Computed values

* NiTe (nickel(II) telluride) (space group #194), in the unit cell of TiTe: AM05 calculated band gap Eg 0.00 eV